Simulation summary

compound & space group & case & theory & largest displacement magnitude among host-lattice atoms [Å] \\
\hline
monoclinic LiHSe & Cc, No. 9 & neutral selenium self-interstitial, 72-atom simulation cell & DFT-HSE06 & 1.555 \\
CdSn5Te6 & C2/m & neutral Cd interstitial, 36-atom cell & DFT-r2SCAN & 0.419 \\